Compound & Symmetry & System & Method & Remark & Result \\
\hline
Ta2O5 (amorphous) & - & reaction Ta-O + HF → Ta-F + H-O of one molecule with one Ta-O bond, for one 2.06 Å Ta–O bond chosen for its low-energy transition state, attacked Ta coordinated by 5 O, leaving O by 2 Ta, Ta–O–Ta angle 139° & r2SCAN on r2SCAN+rVV10 geometries & not checked against measurements; a learned potential made the glass; other bonds change too; the search is unsure in glasses with a metal & pre-reactive complex energy relative to the separated reactants (free molecule and empty glass) -0.22 eV \\
single Ni atom on freestanding 1H-MoTe2 monolayer with one Te vacancy in the top Te layer & - & at its adsorption site for approach from above & r2SCAN+rVV10 & this method missed its lab check & z coordinate relative to the sheet's mid-plane 1.45 Å \\
clean TiN(100) & - & reaction Ru(EtCp)2 → Ru(EtCp)* + EtCp* (Ru(EtCp)2 = bis(ethylcyclopentadienyl)ruthenium), 1.16 nm² periodic slab model & RPBE//r2SCAN+rVV10 & r2SCAN+rVV10 missed its lab check on barriers; a structure isn't fully relaxed; its electronic state is in doubt & surface reaction barrier starting from the adsorbed state 2.44 eV \\
initially bare Cu(110), after adsorbing 11.2 I per nm² & - & reaction I(g) → I(surface), 0.72 nm² cell & rev-vdW-DF2//r2SCAN+rVV10 & r2SCAN+rVV10 missed its lab check; a rebuilt layer, which a real surface needn't reach & average ΔE of reaction over the coverage range from zero to the present coverage -2.31 eV \\
HCl adsorbed on Mo(110) precovered with 8.0 Cl per nm² & - & 1.12 nm² cell & optB88-vdW//rev-vdW-DF2 & the same calculation in rev-vdW-DF2 missed its lab check on clean surfaces & adsorption energy (negative values indicate binding) -0.24 eV \\
Ge–H bond oxidation in GeH(GeH3)2-H (Ge cluster model) by aqueous HO2⁻ & - & +4 explicit H2O, 1 M etchant, 1-step oxidation & ωB97M-V/SMD//B3LYP-D4 & this method missed its lab check & Gibbs free energy of the reactant complex relative to the separated reactants at 25 °C 16.3 kJ mol⁻¹; Gibbs energy ΔG of the post-reactive complex relative to the reactants at infinite separation (25 °C) -332.2 kJ mol⁻¹ \\
Hf0.5Zr0.5O2:Y (6.25 cat%) in the monoclinic P21/c phase with compensating V_O on 1.56% of sites & - & film constrained in plane to the (111) net of the polar phase, biaxially strained by +3%, own lowest-energy orientation, alloy modeled by one Hf15Zr15Y2O63 SQS & HSE06 on r2SCAN+rVV10 geometries & not checked against measurements & ΔE relative to the polar Pca2_1 film -37.6 meV per formula unit \\
gaseous MoCp2(OMe) & - & name: bis(cyclopentadienyl)(methoxo)molybdenum & ωB97M-V//ωB97X-D3(BJ) & not checked against measurements & first vertical ionization energy 6.14 eV; AIE 5.51 eV; vertical electron affinity 0.42 eV; electron affinity (adiabatic) 0.78 eV; vertical electron detachment energy of the anion 1.03 eV \\
AlCpCl2 adsorbed on Al-terminated γ-TiAl(110) & - & - & detailed balance with unit sticking on optB88-vdW//rev-vdW-DF2 & the same calculation in rev-vdW-DF2 missed its lab check on binding energies & base-10 logarithm of the desorption rate constant in s⁻¹ at 200 °C -3.7; base-10 logarithm of the desorption rate constant in s⁻¹ at 300 °C 0.0; base-10 logarithm of the desorption rate constant in s⁻¹ at 400 °C 2.5 \\
bare W(100) & - & one impact of a neutral 25 eV He atom, incident along the normal, on a line that passes 1.87 Å from W at the top and 0.60 Å from W 1.5 Å below the top, slab at 0 K, at the moment of the greatest force on the projectile & PBEsol on r2SCAN geometries & not checked against measurements; one trajectory, not a mean & relative potential energy (reference: substrate at rest, projectile far from the surface) 17.01 eV \\
B(OH)2-OH dissolved in water & - & bond at the dash intact, prior to any attack & ωB97M-V/SMD//B3LYP-D4 & - & Wiberg bond index (WBI) for the B-O bond to the departing group 0.99; intrinsic atomic orbital partial charge on the central boron atom 1.02 e; leaving-oxygen IAO charge -0.76 e; HOMO energy -11.843 eV; orbital energy of the possibly diffuse LUMO 0.612 eV \\
amorphous In-Ga-Zn oxide (In:Ga:Zn = 1:1:2) & - & Zn atom (bonded to 4 O; to 5 O without the defect; 3.86 Å from the defect) at an O vacancy (charge +2; the missing O was bonded to 1 In, 1 Ga and 2 Zn; nearest metals Zn at 1.8 Å, In at 2.3 Å, Zn at 2.5 Å, Zn at 3.0 Å and Ga at 3.1 Å) & LAK on r2SCAN geometries & such values missed their lab check; a learned potential made the glass; includes a lasting rearrangement of the glass & ⁶⁷Zn C_Q 19.6 MHz \\
Al2O3 on GaN(0001) & - & Al atom (bonded to 4 O at 1.74 to 1.85 Å; 2.1 Å from the defect's centre; 4.1 Å into the amorphous Al2O3 from the interface at the Ga face (0001) of GaN) at an O vacancy (charge +2; 3.6 Å into the amorphous Al2O3 from the interface at the Ga face (0001) of GaN) in a stack & HSE & one small model of the interface; the glass has partly ordered; includes a wider rearrangement of the stack & ground-state intrinsic atomic orbital charge q_IAO of Al 1.36 e \\
Al & No. 225 & Pt_Al at the (111) CTB & r2SCAN (VASP) & not checked against measurements & segregation energy at the site closest to the fault plane (negative = bound) -0.006 eV; ΔE_seg (most favorable site near the fault, negative = segregation favored) -0.027 eV \\
GaPPt5 & No. 123 & at the r2SCAN equilibrium geometry & r2SCAN + SOC & the lattice has imaginary phonons at 295 K in one or more functionals & resistivity–mean free path product for transport along a, constant-λ approximation 47.2 ×10⁻¹⁶ Ω m²; resistivity–mean free path product for transport along c, constant-λ approximation 32.3 ×10⁻¹⁶ Ω m²; ρ·λ (constant-MFP model, with ρ taken as 3/Tr σ) 40.9 ×10⁻¹⁶ Ω m² \\
GaInO4Zn & No. 160 & Nb incorporated on the Ga sublattice (NbGa), ordered host, defect charge +2, carrier scattering of phonons omitted, direction-averaged & r2SCAN + T-matrix and Boltzmann transport & this method missed its lab check on dopants that give free carriers; the defect's scattering is probably a little low; the real, disordered material conducts heat much less well & κ_lat(300 K) at a defect concentration of 1×10¹⁷ cm⁻³ 24.8 W/(m K); 300 K lattice thermal conductivity at a defect density of 1E18 cm-3 24.7 W/(m K); lattice thermal conductivity (LTC) with 1 × 10^19 defects/cm^3 at T = 300 K 24.4 W/(m K); κ_ph (T = 300 K, N_def = 1 × 10²⁰ cm⁻³) 22.1 W/(m K); phonon thermal conductivity at 300 K and a defect density of 1 × 10²¹ cm⁻³ 14.5 W/(m K) \\
aqueous-phase scission of the niobium–oxygen bond in NbO(OH)2-ONbO(OH)2 (a molecular model for Nb2O5) by H3PO4 & - & with 3 extra explicit water molecules and 1 M etchant, route where the new group first attaches to the metal & ωB97M-V/C-PCM//B3LYP-D4 & this method missed its lab check; the change with temperature is unreliable; rough, as its top isn't a saddle; the metal has fewer neighbors than in many solids, so may react far more easily than its film; the metal may hold too few waters; ωB97M-V's barriers on metals are below measured ones; forms with a further bridge, which can be much lower, were left out & base-10 logarithm of the per-bond Eyring rate in s⁻¹ at 80 °C and an etchant concentration of 1 mol L⁻¹ 4.5; base-10 logarithm of the per-bond Eyring rate in s⁻¹ at 160 °C and an etchant concentration of 1 mol L⁻¹ 6.0 \\
β-Si3N4(0001) surface with 6.0 NH2 groups and 6.0 NH groups per nm² & - & etch step (*N)2(*NH)Si(SH) + H2O(g) → (*N)2(*NH)Si(OH) + H2S(g) (H2O replacing SH), lateral cell size: 1.50 nm² & transition-state theory on HSE06-D3(BJ)//r2SCAN+rVV10 with a ωB97M-V cluster correction & r2SCAN+rVV10 missed its lab check on barriers; a higher saddle may lie on the way & log10(r/s⁻¹) for barrier crossing per vacant site from the gas at 1 Torr and 25 °C -23.6; log10(r/s⁻¹) for barrier crossing per vacant site from the gas at 1 Torr and 250 °C -12.7; log10(r/s⁻¹) for barrier crossing per vacant site from the gas at 1 Torr and 600 °C -6.8; log10 of the forward rate constant (s⁻¹) at 25 °C, starting from the adsorbed reactant -19.3; log10 of the forward rate constant (s⁻¹) at 250 °C, starting from the adsorbed reactant -6.1; log10 of the forward rate constant (s⁻¹) at 600 °C, starting from the adsorbed reactant 0.8 \\
tetragonal Si3Ta5 & - & at the r2SCAN equilibrium geometry & r2SCAN + Boltzmann transport with a constant mean free path & not checked against measurements & three-axis-averaged transverse orbital Δρ/ρ(0) at Bℓ = 100 T nm (ℓ the mean free path) 3.6 %; three-axis-averaged transverse orbital Δρ/ρ(0) at Bℓ = 1000 T nm (ℓ the mean free path) 65 %; ordinary (orbital) longitudinal magnetoresistance averaged over three axes at a field–mean-free-path product of 100 T nm 2.0 %; ordinary (orbital) longitudinal magnetoresistance averaged over three axes at a field–mean-free-path product of 1000 T nm 28 % \\
B-doped diamond (Fd-3m) with [B] = 2.8×10²¹ cm⁻³ (1.56 at.% on C sites) & - & neutral dopants in a periodic supercell, undoped r2SCAN lattice parameters, without SOC & HSE06 on r2SCAN geometries & not checked against measurements & Fermi level depth below the valence band maximum (undoped host, rigid-band approximation, same hole concentration) 0.536 eV; rigid-band DOS at E_F of the host at the same p-type carrier concentration 8.1e+21 per eV per cm³ \\
perovskite BaSnO3 & - & (001) film at -1% biaxial strain, space group I4/mcm, pseudocubic axes a ≤ b, single domain at 0 K and fixed strain & DFT-LDA & not checked against measurements; functionals give different space groups & avg. static dielectric constant κ 18.8; out-of-plane static dielectric constant 20.2; static dielectric constant along a 18.1; total (electronic + ionic) dielectric constant along b 18.1; static dielectric constant along c 20.2 \\
In-Ga-Zn oxide (amorphous, 1:1:4 metal atomic ratio) & - & O atom (bonded to 4 Zn; 2.86 Å from the defect) at an O vacancy holding one H (charge -1; as H on metal; the missing O was bonded to 1 In, 1 Ga and 2 Zn; nearest metals Zn at 1.6 Å, In at 1.6 Å, Zn at 2.1 Å, Zn at 2.4 Å and Ga at 2.9 Å) & r²SCAN & such values missed their lab check; a learned potential made the glass; it may ionize in a larger cell; metals trap two of the electrons, and in HSE06 such forms are almost never as stable as charge +1 & ¹⁷O quadrupole coupling constant (C_Q) -2.54 MHz; electric-field-gradient (EFG) asymmetry η 0.62 \\
AlN & - & K incorporated on the Al sublattice (KAl), lowest-energy structure taken separately for each charge & DD-r2SCAN & not checked against measurements & charge-state -2 relaxation volume, Fermi level pinned to the valence band edge 17.2 Å^3; relaxation volume for q = -2, E_F at the CBM 3.1 Å^3; dE_f/dε_∥ ((001) biaxial strain, tension positive, charge state -2, E_F = E_VBM) -596 meV/%; strain coefficient of the formation energy for uniaxial stress along [100], tension positive, charge state q = -2, E_F = VBM -212 meV/% \\
In-Ga-Zn oxide (amorphous, 5:1:3 metal atomic ratio) & - & metal with the most spin at an O vacancy (charge +1) & LAK on r2SCAN geometries & not checked against measurements; a learned potential made the glass; the isotropic part lacks core polarization; such forms are almost never the stable ones; some sites may ionize in a larger cell; some sites aren't minima in HSE06 & isotropic ⁶⁹Ga hyperfine coupling (mean over 4 sites where that is Ga) 1016 MHz; isotropic ⁶⁹Ga hyperfine coupling (lowest of 4 sites where that is Ga) 585 MHz; isotropic ⁶⁹Ga hyperfine coupling (highest of 4 sites where that is Ga) 1380 MHz; scatter (1σ) of the isotropic ⁶⁹Ga hyperfine coupling (over 4 sites where that is Ga) 344 MHz \\
zinc blende BP & - & Sb incorporated on the B sublattice (SbB), net charge +2 e & HSE & from a small supercell, whose images affect the defect strongly & onsite force constant Φ_ii of the antimony atom along any direction 24.9 eV/Å² \\
monoclinic ZrO2 & P21/c & Gd on Zr's site, with the pure elements as reservoirs & rev-vdW-DF2 with HSE06 band edges & the guest's 4f shell is frozen; not checked against measurements & formation energy ΔE_f with the Fermi level at the center of the bandgap 1.20 eV; thermodynamically stable charge state at E_F = E_VBM + E_g/2 -1 e \\
amorphous In-Zn oxide (In:Zn = 1:3) & - & O atom (bonded to 1 In and 4 Zn; to 1 In and 3 Zn without the defect; 3.08 Å from the defect) at an O vacancy holding one H (charge +1; as H on metal; the missing O was bonded to 2 In and 2 Zn; nearest metals In at 2.1 Å, Zn at 2.2 Å, In at 2.5 Å, Zn at 2.7 Å and Zn at 2.7 Å) & r²SCAN & not checked against measurements; a learned potential made the glass; without the cell's charged background, about 0.2 eV higher per unit of positive charge; with the core hole its sign may differ & ΔE_B(O 1s, initial state) with respect to the pristine-film O average 0.46 eV; O 1s binding energy shift without final-state effects, relative to the same atom in the absence of the defect 0.02 eV \\
a-In-Zn-O (cation ratio In:Zn = 5:1) & - & In atom (bonded to 4 O; 3.01 Å from the defect) at an O vacancy holding one H (charge +1; as H on metal; the missing O was bonded to 3 In and 1 Zn; nearest metals In at 2.0 Å, Zn at 2.5 Å, In at 2.6 Å, In at 2.8 Å and In at 3.0 Å) & LAK on r2SCAN geometries & such values missed their lab check, which had only other elements; a learned potential made the glass & indium-115 quadrupolar coupling C_Q 285 MHz \\
atomic oxygen bound to Rh(211) in the presence of 1.7 preadsorbed Cp ligands per nm² & - & periodic surface cell of 1.78 square nanometres & optB88-vdW//rev-vdW-DF2 & the same calculation in rev-vdW-DF2 missed its lab check on clean surfaces; the search may have missed a lower arrangement of the layer; the clean surface's cell may differ in width & ΔE_ads relative to the clean surface (positive = weaker adsorption) -0.09 eV \\
gas-phase reaction GeH2(AsH3) → GeH2 + AsH3 & - & - & a collision-limit estimate on ωB97M(2)//PBE0-D3(BJ) & not checked against measurements & upper bound on log10(k∞/s⁻¹) at 200 °C 9.0; upper bound on log10(k∞/s⁻¹) at 300 °C 10.2; upper bound on log10(k∞/s⁻¹) at 400 °C 11.1 \\
LiCu2Ge & Fm-3m & averaged over orientations, single crystal with fully diffuse surfaces & PBEsol + a Boltzmann size-effect model & not checked against measurements; its bulk resistivity comes from a calculation that missed its lab check & square-wire resistivity at 295 K and 5 nm linewidth 24.6 μΩ·cm; square-wire resistivity at 295 K and 10 nm linewidth 15.6 μΩ·cm; square-wire resistivity at 295 K and 20 nm linewidth 11.0 μΩ·cm; square-wire resistivity at 295 K and 50 nm linewidth 8.30 μΩ·cm \\
substrate-free HfO2 film 5 cation layers thick, cut parallel to the (111) plane of the monoclinic P21/c crystal & - & double-sided H2O adsorption, 1 per side per 49 Å² cell & r2SCAN+rVV10 & not checked against measurements & surface stress along the 7.26 Å cell edge (tensile positive) 4.46 N/m; diagonal component of the surface stress tensor perpendicular to the 7.26 Å lattice vector (tension taken as positive) 1.50 N/m; absolute in-plane shear surface stress parallel to the 7.26 Å cell edge 0.84 N/m \\